{"compound": "Mg5Au6Zn", "space_group": "Immm", "method": "DFT-r2SCAN", "average atomic basin volume of magnesium from Bader analysis [Å3]": 5.6, "average atomic basin volume of gold from Bader analysis [Å3]": 27.6, "average atomic basin volume of zinc from Bader analysis [Å3]": 12.3}
{"compound": "LiSrBO3", "space_group": "P2_1/c", "method": "DFT-r2SCAN", "average atomic basin volume of lithium from Bader analysis [Å3]": 2.9, "average atomic basin volume of strontium from Bader analysis [Å3]": 16.8, "average atomic basin volume of boron from Bader analysis [Å3]": 1.6, "average atomic basin volume of oxygen from Bader analysis [Å3]": 16.3}
{"compound": "Ca2CoAl4Ge2", "space_group": "I4/mmm", "method": "DFT-r2SCAN", "average atomic basin volume of calcium from Bader analysis [Å3]": 14.4, "average atomic basin volume of cobalt from Bader analysis [Å3]": 31.6, "average atomic basin volume of aluminum from Bader analysis [Å3]": 9.2, "average atomic basin volume of germanium from Bader analysis [Å3]": 36.1}
{"compound": "La2Au5Al5", "space_group": "Pmmm", "method": "DFT-r2SCAN", "average atomic basin volume of lanthanum from Bader analysis [Å3]": 22.0, "average atomic basin volume of gold from Bader analysis [Å3]": 26.1, "average atomic basin volume of aluminum from Bader analysis [Å3]": 12.6}